Ni3Sb [Pm-3n], neutral point defect V_Sb, in the antimony-rich limit, using a cell of 32 atoms
functional: r2SCAN
defect formation enthalpy ΔH_f: 3.79 eV

Pb3O4 [Pbam], Sc substituting for Pb (site 2 of 2), 1 in 12
functional: r2SCAN
energy of substitution: -4.40 eV

Ta2CrS5Se [Cm], 2D sheet, 1 monolayer
functional: HISS
calculated energy band gap: 0.00 eV

Zr5Si3 [P-31m], Ge substituting for Si, 1 in 18
functional: HSE06
energy of substitution: 0.01 eV

KLiZnTe2 [I-4m2], (100)-oriented surface, 8.7-Å-thick slab
functional: PBEsol
EA: 3.25 eV

Hf4Ni7PdSn4 [P-43m]
functional: r²SCAN+rVV10
volume: 15.3 Å³ per atom

FrKI2 [R-3m]
functional: PBEsol
remark: without LO-TO splitting
top zone-centre optical mode: 103 1/cm

Ca2In5Ga [I4/mmm]
functional: PBEsol
density of states N(E) averaged over approximately E_F ± 0.4 eV: 0.486 states/eV per atom